DFT results

With r2SCAN, we obtain for CuTa<sub>2</sub>O<sub>6</sub> (copper(II) tantalate) in Cmmm, orthorhombic a density of 8.335 g/cm³, a mean distance to the nearest neighbour of 1.951 Å, a lattice constant a of 6.583 Å, a lattice constant b of 6.876 Å and a lattice constant c of 9.180 Å.

With r2SCAN, we obtain for Li<sub>2</sub>CuPS<sub>4</sub> in Pc, monoclinic a density of 2.635 g/cm³, a mean distance to the nearest neighbour of 2.169 Å, a lattice constant a of 6.116 Å, a lattice constant b of 6.357 Å, a lattice constant c of 9.799 Å and a β of the conventional cell of 128.5 °.

Calculations on Ta<sub>2</sub>MoS<sub>2</sub>Se<sub>4</sub> in P3m1, trigonal with r2SCAN+D3(BJ) yield a density of 7.269 g/cm³, a mean distance to the nearest neighbour of 2.531 Å, a lattice constant a of 3.357 Å, a lattice constant c of 19.61 Å and a mean distance from the Mo site to its 6 nearest neighbours of 2.450 Å.

Calculations on GaIn<sub>5</sub>N<sub>3</sub>Sb<sub>3</sub> in Pmm2, orthorhombic with PBEsol yield a density of 6.838 g/cm³, a mean distance to the nearest neighbour of 2.372 Å, a lattice constant a of 3.449 Å, a lattice constant b of 13.79 Å, a lattice constant c of 5.369 Å and a mean distance from the N site to its 4 nearest neighbours of 2.173 Å.